First-principles data

hydroxyl-covered hexagonal La2O3(0001) bearing 10.0 OH groups per square nanometer, O atom (in C4H13HfN2O; bonded to H and Hf; accepting an H bond from O) of the adsorbed product of the step O-Hf(NMe2)3* + H2O → O-Hf(NMe2)2(OH)* + HNMe2 (earlier: Hf(NMe2)4 binds at O-H and loses NMe2 as HNMe2), adsorbed at an areal density of 0.83/nm² / r2SCAN ΔSCF on r2SCAN+rVV10 geometries (remark: its lab check passed, but had no case like this; one of several forms of this termination; the surface is metastable, as it has a lower form; the substrate's O line converged slowly; the product may have lower forms; a little less sure, as it converged slowly) / O 1s binding energy shift relative to the substrate peak: 2.29 eV / core-hole screening contribution to the O 1s BE shift relative to the substrate signal: 1.75 eV
monoclinic ZrO2 in P2_1/c, Hf_{Zr}-V_{O} associate, charge +2, on the O site with 3 Zr at 2.05 to 2.16 Å, atom: O with 3 Zr at 2.10 to 2.42 Å and 1 Hf at 2.13 Å, 2.1 Å from the defect / HSE06 ΔSCF on r2SCAN geometries (remark: such values missed their lab check) / O 1s core-level shift relative to the same site in the perfect crystal: 0.83 eV / O 1s core-level binding energy shift relative to the average over O sites in the perfect crystal: 1.08 eV
amorphous In-Zn mixed oxide with a molar In-to-Zn ratio of 1:3, O atom (neighbours Zn at 1.88 Å (which has 4 O), Zn at 1.94 Å (4 O), Zn at 1.97 Å (4 O), Zn at 1.99 Å (4 O)), quenched structure 6, no defects / r2SCAN ΔSCF (remark: not checked against measurements; a learned potential made the glass) / O 1s core-level binding energy shift relative to the O average in the defect-free film: 0.39 eV
SiO2 on 4H-SiC(11-20), O atom (bonded to 3 Si at 1.71 to 1.87 Å; 2.3 Å from the defect's centre; 0.5 Å into the 4H-SiC from the interface) at a Si vacancy (charge +1; spin moment 1 μB; 2.2 Å into the 4H-SiC from the interface) in a stack / r2SCAN ΔSCF on HSE06 geometries (remark: atoms' shifts narrowly missed their lab check; one small model of the interface; the mean of any spin-split line; includes a wider rearrangement of the stack; atoms move off their sites) / ΔE_B(O 1s) relative to the same atom in the defect-free system: 2.01 eV
bare Ru(0001) slab, O atom (bonded to C) of intact adsorbed Co(CO)3(NO), adsorbed at an areal density of 0.99/nm² / PBEsol ΔSCF on r2SCAN+rVV10 geometries (remark: not checked against measurements; partly dissociated, with a bond stretched by over 18%; a charge-transfer final state, so the main line may lie higher) / ΔBE(O 1s) vs. O bonded to C in Co(CO)3(NO)(g) (adsorbate-free surface work function Φ added): -2.47 eV
Al2O3-covered GaN(0001), O atom (bonded to 3 Al at 1.77 to 1.99 Å; 2.5 Å from the defect's centre; 4.2 Å into the amorphous Al2O3 from the interface at the N face (000-1) of GaN) at interstitial H (charge -1; 4.2 Å into the amorphous Al2O3 from the interface at the Ga face (0001) of GaN) in a stack / PBEsol ΔSCF on HSE06 geometries (remark: atoms' shifts narrowly missed their lab check; one small model of the interface; the glass has partly ordered) / ΔE_B(O 1s) relative to the same atom in the defect-free system: -0.97 eV / initial-state component of the O 1s CLS vs. the same atom in the defect-free cell: -0.91 eV / final-state contribution to the O 1s core-level shift relative to the same atom without the defect: -0.06 eV
amorphous In-Zn mixed oxide with a molar In-to-Zn ratio of 1:2, O atom (neighbours In at 2.10 Å (which has 5 O), In at 2.16 Å (5 O), In at 2.20 Å (5 O), In at 2.62 Å (6 O); 2.66 Å from the defect) at an O vacancy holding one H (charge +1; as H on metal; the missing O was bonded to 2 In and 2 Zn; nearest metals Zn at 2.0 Å, In at 2.1 Å, Zn at 2.1 Å, In at 2.5 Å and Zn at 2.9 Å) / HSE06 ΔSCF on r2SCAN geometries (remark: not checked against measurements; a learned potential made the glass; without the cell's charged background, about 0.2 eV higher per unit of positive charge) / O 1s core-level binding energy shift relative to the O average in the defect-free film: -0.03 eV
a-In–Ga–Zn–O with cation ratio In:Ga:Zn = 2:3:1, O atom (neighbours Ga at 1.83 Å (which has 4 O), In at 2.11 Å (6 O), In at 2.19 Å (6 O)), quenched structure 3, no defects / r2SCAN ΔSCF (remark: not checked against measurements; a learned potential made the glass) / O 1s core-level binding energy shift relative to the O average in the defect-free film: -0.61 eV
a-In–Ga–Zn–O with cation ratio In:Ga:Zn = 5:1:6, O atom (neighbours Ga at 1.89 Å (which has 4 O), Zn at 2.01 Å (4 O), Zn at 2.15 Å (3 O), In at 2.21 Å (6 O); 2.66 Å from the defect) at interstitial H (charge -1; as H on metal; nearest metals Zn at 1.6 Å, Zn at 1.7 Å, In at 3.1 Å, In at 3.4 Å and Zn at 3.4 Å) / LAK ΔSCF on r2SCAN geometries (remark: not checked against measurements; a learned potential made the glass; usually not the lowest form at this charge; includes a lasting rearrangement of the glass; without the cell's charged background, about 0.2 eV higher per unit of positive charge) / O 1s core-level binding energy shift relative to the O average in the defect-free film: 0.58 eV
a-HfO2/a-Al2O3 stack, O atom (bonded to 1 Al at 1.74 Å and 2 Hf at 2.09 to 2.32 Å; 2.6 Å from the defect's centre; 1.0 Å into the amorphous HfO2 from the interface) at an O vacancy with added H (charge -1; 0.3 Å into the amorphous HfO2 from the interface) in a stack / r2SCAN ΔSCF on HSE06 geometries (remark: atoms' shifts narrowly missed their lab check; one small model of the interface; includes a wider rearrangement of the stack) / O 1s chemical shift from the average binding energy in the bulk-like region of the amorphous HfO2 in the absence of the defect: 0.15 eV
OH-terminated amorphous Ta2O5 (4.7 OH nm⁻²), O atom (in C4H10AlO; bonded to C and Al; accepting an H bond from O) of the adsorbed product of the step O-H* + AlMe2(OiPr) → O-AlMe(OiPr)* + CH4, adsorbed at an areal density of 0.79/nm² / PBEsol ΔSCF on r2SCAN+rVV10 geometries (remark: not checked against measurements; one small patch, and a learned potential made the glass; the surface is metastable, as it has a lower form; the product may have lower forms) / O 1s XPS chemical shift vs. the O atom bonded to C and Al in gas-phase dimethylaluminium isopropoxide (DMAI): -1.13 eV
amorphous In-Ga mixed oxide with a molar In-to-Ga ratio of 1:2, O atom (neighbours Ga at 1.88 Å (which has 4 O), Ga at 1.96 Å (6 O), Ga at 2.12 Å (4 O), In at 2.24 Å (6 O); 2.52 Å from the defect) at an O vacancy holding two H (charge 0; as two H on metals; the missing O was bonded to 3 Ga; nearest metals Ga at 1.9 Å, Ga at 2.3 Å, Ga at 2.4 Å, Ga at 2.9 Å and Ga at 3.0 Å) / r2SCAN ΔSCF (remark: not checked against measurements; a learned potential made the glass) / O 1s core-level binding energy shift relative to the O average in the defect-free film: -0.08 eV
HfO2/SiO2 on strained Si0.5Ge0.5(001) lattice-matched in plane to Si, O atom (bonded to 1 Si at 1.71 Å and 3 Hf at 2.26 to 2.33 Å; 2.0 Å into the amorphous HfO2 from the SiO2/HfO2 interface nearest the channel's upper face) in a stack / PBEsol ΔSCF on HSE06 geometries (remark: atoms' shifts narrowly missed their lab check; one small model of the interface; the alloy is an ordered stand-in; a final state kept from drawing electrons into an empty level; includes this model's interface dipole) / O 1s BE shift (vs. mean line inside the a-SiO2 on top of the channel): -0.31 eV / O 1s initial-state shift with respect to the average binding energy in the interior of the amorphous SiO2 on top of the channel: 0.60 eV / core-hole relaxation part of the O 1s chemical shift with respect to the interior average of the amorphous SiO2 on the channel's upper surface: -0.91 eV
a-Al2O3/a-InGaZnO4 stack, O atom (bonded to 1 S at 1.54 Å, 1 Al at 1.87 Å and 1 In at 2.43 Å; bonded to the added S; at the interface) at an O vacancy with added S (charge +6; 0.9 Å into the amorphous InGaZnO4 from the interface) in a stack / PBEsol ΔSCF on HSE06 geometries (remark: atoms' shifts narrowly missed their lab check; one small model of the interface; includes a wider rearrangement of the stack; an unsure alignment; atoms move off their sites) / core-level O 1s binding-energy shift (relative to the mean line inside the atom's own layer without the defect): 2.95 eV / initial-state part of the O 1s shift (relative to the mean line inside the atom's own layer without the defect): 3.44 eV / final-state (screening) part of the O 1s shift (relative to the mean line inside the atom's own layer without the defect): -0.49 eV
glassy Ga2O3, hydroxyl's O at interstitial H (charge -1; with two electrons trapped on metals) / HSE06 ΔSCF on r2SCAN geometries (remark: a learned potential made the glass; without the cell's charged background, about 0.2 eV higher per unit of positive charge; some sites may ionize in a larger cell; most sites include a lasting rearrangement of the glass) / average O 1s binding energy shift of 34 sites with respect to the O average in the defect-free film: 0.71 eV / lowest of 34 site-resolved oxygen 1s binding-energy shifts, with the oxygen mean in the defect-free film taken as zero: -0.19 eV / highest O 1s core-level shift among 34 sites, relative to the mean O 1s binding energy of the defect-free film: 1.95 eV / O 1s BE shift vs. the defect-free film's O mean (average of the 29 sites with 2 Ga as bonded neighbors): 0.77 eV / O 1s BE shift vs. the defect-free film's O mean (average of the 3 sites with 3 Ga as bonded neighbors): 0.51 eV
bare W(110) slab, O atom (bonded to C, and to 2 W of the surface) of intact adsorbed butanal, adsorbed at an areal density of 0.88/nm² / r2SCAN ΔSCF on r2SCAN+rVV10 geometries (remark: not checked against measurements) / core-level O 1s binding-energy shift (relative to O bonded to C in gaseous butanal, after adding the adsorbate-free surface's work function): -1.84 eV / initial-state part of the O 1s shift (relative to O bonded to C in gaseous butanal, after adding the adsorbate-free surface's work function): 2.11 eV / final-state (screening) part of the O 1s shift (relative to O bonded to C in gaseous butanal, after adding the adsorbate-free surface's work function): -3.95 eV
a-In–Ga–Zn–O with cation ratio In:Ga:Zn = 3:1:2, O atom (of a hydroxyl; neighbours Ga at 1.90 Å (which has 4 O), Zn at 2.20 Å (4 O), In at 2.34 Å (6 O); H at 0.979 Å; 0.98 Å from the defect) at two interstitial H from a split H2 (charge 0; as one H on metal and a hydroxyl; the metals nearest to either H are Zn at 1.6 Å, Zn at 1.9 Å, Ga at 2.3 Å, Zn at 2.5 Å and In at 2.7 Å) / r2SCAN ΔSCF (remark: a learned potential made the glass; includes a lasting rearrangement of the glass) / O 1s core-level binding energy shift relative to the O average in the defect-free film: 2.44 eV
a-HfO2/a-In3GaZn2O8 stack, O atom (bonded to 1 H at 0.96 Å, 1 Zn at 2.04 Å, 1 Hf at 2.16 Å and 1 In at 2.28 Å; bonded to the added H; 1.2 Å into the amorphous In3GaZn2O8 from the interface) at an O vacancy with added NH (charge +2; 0.4 Å into the amorphous In3GaZn2O8 from the interface) in a stack / r2SCAN ΔSCF on HSE06 geometries (remark: atoms' shifts narrowly missed their lab check; one small model of the interface; includes a wider rearrangement of the stack; the passivant doesn't stay bonded at the defect; a lower structure may be missing) / O 1s chemical shift from the average binding energy in the bulk-like region of the amorphous In3GaZn2O8 in the absence of the defect: 1.89 eV
amorphous Ga-Zn mixed oxide with a molar Ga-to-Zn ratio of 1:1, O atom (neighbours Ga at 1.84 Å (which has 4 O), Zn at 1.99 Å (3 O), Ga at 2.17 Å (5 O), Zn at 2.24 Å (3 O); 2.89 Å from the defect) at an O vacancy holding one H (charge -1; as H on metal; the missing O was bonded to 1 Ga and 2 Zn; nearest metals Ga at 1.7 Å, Zn at 2.0 Å, Zn at 2.3 Å, Zn at 2.8 Å and Ga at 3.6 Å) / HSE06 ΔSCF on r2SCAN geometries (remark: not checked against measurements; a learned potential made the glass; it may ionize in a larger cell; metals trap two of the electrons; without the cell's charged background, about 0.2 eV higher per unit of positive charge) / O 1s core-level binding energy shift relative to the O average in the defect-free film: -0.20 eV
bare, unpassivated (0001) surface of the α polymorph of Al2O3, O atom (bonded to C, and to Al of the surface) of intact adsorbed COS, adsorbed at an areal density of 0.73/nm² / r2SCAN ΔSCF on r2SCAN+rVV10 geometries (remark: not checked against measurements) / ΔBE(O 1s) vs. O bonded to C in COS(g): -2.48 eV / O 1s CLS in the initial-state approximation, relative to O bonded to C in isolated COS molecules: -1.14 eV / final-state effect on the O 1s core-electron binding energy shift from O bonded to C in gaseous COS: -1.34 eV
a-In–Ga–Zn–O with cation ratio In:Ga:Zn = 1:3:6, O atom (neighbours Ga at 1.83 Å (which has 4 O), Ga at 1.89 Å (4 O), In at 2.25 Å (6 O)), quenched structure 5, no defects / r2SCAN ΔSCF (remark: not checked against measurements; a learned potential made the glass) / O 1s core-level binding energy shift relative to the O average in the defect-free film: 0.36 eV
monoclinic HfO2(001) on amorphous SiO2, O atom (bonded to 1 Si at 1.60 Å and 2 Hf at 2.24 to 2.27 Å; 3.6 Å from the defect's centre; at the interface) at interstitial H (charge +1; 3.3 Å into the amorphous SiO2 from the interface) in a stack / HSE06 ΔSCF (remark: atoms' shifts narrowly missed their lab check; one small model of the interface) / O 1s binding energy shift with respect to the average peak position within the monoclinic HfO2 without the defect: 1.88 eV
Hf0.5Zr0.5O2/SiO2 (IL)/Si(001), O atom (bonded to 2 Si at 1.63 Å with an angle of 167°; 4.5 Å from the defect's centre; 0.1 Å into the Si from the Si/SiO2 interface at the channel's lower face) at an O vacancy (charge 0; 1.7 Å into the amorphous SiO2 from the SiO2/Hf0.5Zr0.5O2 interface nearest the channel's lower face) in a stack / PBEsol ΔSCF on HSE06 geometries (remark: atoms' shifts narrowly missed their lab check; one small model of the interface) / ΔE_B(O 1s) relative to the same atom in the defect-free system: -0.03 eV / initial-state component of the O 1s CLS vs. the same atom in the defect-free cell: -0.02 eV / final-state contribution to the O 1s core-level shift relative to the same atom without the defect: -0.01 eV
SiO2-covered GaN(1-100), O atom (bonded to 2 Si at 1.63 to 1.64 Å with an angle of 140°; 4.7 Å from the defect's centre; 5.3 Å into the amorphous SiO2 from the interface) at an O vacancy (charge 0; 4.3 Å into the amorphous SiO2 from the interface) in a stack / PBEsol ΔSCF on HSE06 geometries (remark: atoms' shifts narrowly missed their lab check; one small model of the interface) / O 1s chemical shift from the average binding energy in the bulk-like region of the amorphous SiO2 in the absence of the defect: -0.11 eV / ΔE_init(O 1s) relative to the mean binding energy inside defect-free a-SiO2: 0.10 eV / core-hole screening part of the oxygen 1s XPS peak shift from the mean position inside the defect-free amorphous SiO2 layer: -0.21 eV